Calculated properties

Formula & Symmetry & Functional & Modulus of rigidity [GPa] & E [GPa] & Transverse contraction ratio & Mass density [g cm⁻³] & Modulus of hydrostatic compression [GPa] & Universal anisotropy \\
\hline
YPdAl4 & Cmcm & r2SCAN & 56.6 & 142 & 0.26 & 4.60 & 97.3 & 0.32 \\
Y$_{2}$TiIr$_{3}$ & P6$_{3}$/mmc & r2SCAN & 60.3 & 162 & 0.34 & 12.2 & 174 & 2.0 \\
C$_{12}$H$_{12}$BiBr$_{3}$N$_{2}$ & P-1 & r²SCAN+rVV10 & 7.1 & 18.3 & 0.30 & 2.75 & 10.5 & 12 \\
NiGa$_{2}$O$_{4}$ & R3m & r²SCAN+U & 70.7 & 190 & 0.34 & 6.08 & 200 & 1.4 \\
TlFeBr3 & Pnma & r²SCAN+U+rVV10 & 13.1 & 34.1 & 0.30 & 6.03 & 28.1 & 0.63 \\
CaLaFeMoO$_{6}$ & Pc & r²SCAN+U & 76.4 & 201 & 0.31 & 5.82 & 179 & 0.14 \\
Zr3InB & Pm-3m & r2SCAN & 84.7 & 206 & 0.21 & 6.56 & 119 & 0.22 \\
Ba4RhAg2 & C2/m & r2SCAN & 9.3 & 24.3 & 0.30 & 5.31 & 18.4 & 1.1 \\
C$_{8}$H$_{12}$N$_{2}$O$_{8}$Zn & P2$_{1}$/c & r²SCAN+rVV10 & 9.6 & 25.5 & 0.32 & 1.96 & 20.5 & 3.4 \\
KNaNbOF$_{5}$ & P4/nmm & r2SCAN & 13.2 & 35.3 & 0.33 & 2.96 & 34.8 & 2.2 \\
K2AgSb & Cmcm & r²SCAN+rVV10 & 10.5 & 27.0 & 0.29 & 3.83 & 21.0 & 1.7 \\
LaCoCuAl$_{5}$ & Imm2 & r2SCAN & 63.6 & 157 & 0.23 & 4.78 & 96.9 & 0.22 \\
Fe$_{2}$Ti$_{3}$V(PO$_{4}$)$_{6}$ & P1 & r²SCAN+U & 53.5 & 142 & 0.33 & 3.29 & 138 & 0.38 \\
KBN$_{2}$H$_{6}$ & P2$_{1}$ & r²SCAN+rVV10 & 10.2 & 25.7 & 0.26 & 1.53 & 16.3 & 1.6 \\
Ca$_{2}$Ag$_{3}$Zn$_{4}$In & P-4m2 & r2SCAN & 8.4 & 24.2 & 0.44 & 6.26 & 61.6 & 15 \\
Cs$_{3}$NaW$_{2}$O$_{8}$ & P-3m1 & r2SCAN & 12.0 & 31.2 & 0.31 & 5.27 & 26.6 & 2.0 \\